SrCaLaFe3O9 [P3m1] by BEEF-vdW (remark: doubtful: the cell and its end members may not have kept one structure) → alloy formation enthalpy from the P-3m1 parent compounds Sr2LaFe3O9 and Ca2LaFe3O9 1.106 meV per atom